Simulation summary

rev-vdW-DF2 gives a 2D sheet of trigonal Ge2SbBiSe5 in No. 156 (1 layer) a cleaving energy of 0.32 J m⁻².
PBE+D3(BJ) gives a 2D sheet of hexagonal WS2 in No. 194 (1 layer) a cleaving energy of 0.55 J m⁻².
MACE-MPA-0+D3(BJ) (machine-learned potential) predicts that a sheet of 12R-PbI2 in R-3m (1 layer) has a cleaving energy of 0.19 J m⁻².
PET-OMAD-S+D3(BJ) (machine-learned potential) gives a 2D sheet of 3R-MoS2 in No. 160 (4 layers) a cleaving energy of 0.93 J m⁻².